Simulation summary

According to binary-encounter-Bethe (BEB) theory on G0W0 levels//ωB97X-D3(BJ), gaseous Si(vinyl)4 (name: tetravinylsilane) (remark: not checked against measurements) has a total electron-impact ionization cross section at 70 eV of 24.6 Å², a total electron-impact ionization cross section at 100 eV of 23.6 Å², a total electron-impact ionization cross section at 200 eV of 18.3 Å², a total electron-impact ionization cross section at 500 eV of 10.5 Å² and a total electron-impact ionization cross section at 1000 eV of 6.33 Å².
At the PBE0-D3(BJ)//ωB97X-D3(BJ) level, the gas-phase abstraction Ga(C2H5)3 + F → Ga(C2H4)(C2H5)2 + HF shows a ΔHr(T = 298 K) of -189.7 kJ/mol.
At the r2SCAN+rVV10 level, the ligand transfer F* + SiCl(CH3)3 → Cl* + SiF(CH3)3, which hands Cl to a top Ga atom (originally bonded to 5 F) on GaF3(01-12) at its fivefold site (2.01 nm² cell) (remark: the ligand ends on another atom) shows a zero-point vibrational energy correction to the overall reaction energy, separated reactants to separated products of 0.01 eV.
According to hybrid DFT (HSE06), sodium on the scandium site in monoclinic ScAl7N8 (Cm, No. 8) (an ordered alloy) (remark: a charge may not be stable; the host's gap may be too narrow) has a charge-state transition level (+/0) referenced to the VBM of 1.13 eV and a donor ionization energy (+/0) of 4.22 eV.